Compound & System & Theory & Result \\
\hline
[TeF$_{2}$(OH)$_{2}$(H$_{2}$O)]⁰(aq) & square pyramidal, singlet & B3LYP-D4/C-PCM with 12 explicit outer waters & mean bond length from Te to F 2.063 Å; mean bond length from Te to hydroxide 1.944 Å; mean bond length from Te to water 2.702 Å; number of hydrogen bonds donated to the outer waters 3; number of hydrogen bonds accepted from the outer waters 2 \\
[TeOF$_{2}$(OH)$_{3}$]⁻ anion in water & geometry: octahedral, multiplicity: 1 & B3LYP-D4/C-PCM with 12 explicit outer waters & mean bond length from Te to F 1.985 Å; mean bond length from Te to oxo 1.855 Å; mean bond length from Te to hydroxide 1.964 Å; number of hydrogen bonds donated to the outer waters 3; number of hydrogen bonds accepted from the outer waters 5 \\